Simulation summary

| formula | space group | system | theory | remark | surface energy [J/m²] |
|---|---|---|---|---|---|
| BLaN2 | R-3c | (01-12) facet | r²SCAN | - | 1.2 |
| ErNiSc | Pnma | (1 0 1) facet, non-spin-polarized | r²SCAN | - | 1.3 |
| orthorhombic La2O5Ti | - | (2 1 0) facet | r²SCAN | - | 0.7 |
| Al3As3GaSb | Pmm2 | (1 2 2) facet | r²SCAN | - | 0.7 |
| Cs4Li4Cu2Ga2Se5S3 | P1 | (001) surface | r²SCAN | - | 0.3 |
| MnMoN2 | Pbcm | (0 1 0) facet | r²SCAN | - | 2.3 |
| Al3Ru4Ta | P4/mmm | (1 0 0) facet | r²SCAN | - | 2.6 |
| Ru2Nb3O10 | Pna21 | (010) surface | r²SCAN | - | 1.7 |
| N4TiZr2 | Pnma | (3 0 1) facet | r²SCAN | may be polar | 1.6 |
| IrRu2W | Pmm2 | (1 1 1) facet | r²SCAN | - | 3.3 |
| HfTiTe | P4/nmm | (001) surface | r²SCAN+D4 | - | 0.2 |
| Ta3Co2Si | Fd-3m | (110) surface | r²SCAN | - | 2.8 |
| LaNbO6SrZn | P21 | (1 1 -2) facet | r²SCAN | - | 1.2 |
| C2F5LaN4Sr3 | Cm | (0 1 0) facet | r²SCAN | - | 0.7 |
| AlCd11PTe15Zn4 | Cm | (1 1 0) facet | r²SCAN | - | 0.3 |
| H3ILi2O6 | P21/m | (0 1 0) facet | r²SCAN+rVV10 | - | 0.5 |